Simulation summary

crystal & symmetry & functional & result \\
\hline
orthorhombic LiBF$_{4}$·H$_{2}$O & Pnna, No. 52 & HSE06 & theoretical least direct gap 9.42 eV; theoretical band gap with spin-orbit coupling 9.42 eV \\
orthorhombic LaRu$_{2}$SbN & Cmcm, No. 63 & r²SCAN & quadrupole coupling size (Ru) 43.1 MHz; highest NQR line (Ru) 12.6 MHz; field gradient Vzz (Sb) 4.34 ×10²¹ V/m²; field gradient's asymmetry (Sb) 0.39; quadrupole coupling size (Sb) 57.0 MHz; highest NQR line (Sb) 16.6 MHz \\
tetragonal LaMg$_{2}$SnGe & I4mm, No. 107 & r²SCAN & field gradient Vzz (La) 4.08 ×10²¹ V/m²; field gradient's asymmetry (La) 0.00; quadrupole coupling size (La) 20.3 MHz; highest NQR line (La) 4.36 MHz; field gradient Vzz (Mg) 0.15 ×10²¹ V/m²; field gradient's asymmetry (Mg) 0.24 \\
Rb2Zn2OS2 & C2/m & r²SCAN & nearest neighbours (Zn–O) 1.89 Å; nearest neighbours (Zn–S) 2.39 Å; nearest neighbours (Rb–O) 2.90 Å \\
orthorhombic Ba$_{2}$BiInS$_{5}$ & Cmc2$_{1}$, No. 36 & r2SCAN+rVV10 & field gradient Vzz (Bi) -22.9 ×10²¹ V/m²; field gradient's asymmetry (Bi) 0.09; quadrupole coupling size (Bi) 234 MHz; highest NQR line (Bi) 38.9 MHz; field gradient Vzz (In) 8.28 ×10²¹ V/m²; field gradient's asymmetry (In) 0.76 \\
triclinic BaCuCo$_{2}$Cl$_{8}$ & P$\bar{1}$, No. 2 & r2SCAN+U+rVV10 & magnetic moment 0.42 μB per atom \\
monoclinic Pt$_{2}$SnBi$_{3}$ & Pm, No. 6 & r2SCAN+rVV10 & reflectance (450 nm) 63 %; reflectance (550 nm) 61 %; reflectance (633 nm) 59 %; reflectance (650 nm) 60 % \\
V4Rh5As5 & I-4 & r2SCAN shifted to the HSE06 gap & refractive index at 589 nm (across c) 5.98; refractive index at 589 nm (along c) 6.41 \\
triclinic Na$_{2}$FeSnF$_{6}$ & P1, No. 1 & r2SCAN+U & volume 14.0 Å³ per atom \\
hexagonal CaTaB$_{4}$ & P6/mmm, No. 191 & r²SCAN & mean Bader basin volume (Ca) 11.9 Å³; mean Bader basin volume (Ta) 11.4 Å³; mean Bader basin volume (B) 9.7 Å³ \\
orthorhombic IrF$_{4}$ & Cmce, No. 64 & r2SCAN+rVV10 & hole mass within layers 9.9 m_e; hole density of states mass 11 m_e; effective density of valence states at 300 K 9.4e+20 per cm³; distance to the next valence band of its spin 0.00 eV; distance to the valence top of the other spin 0.26 eV \\
ReIr3 & P63/mmc & r²SCAN & mean Bader charge (Re) 0.78 e; mean Bader charge (Ir) -0.26 e \\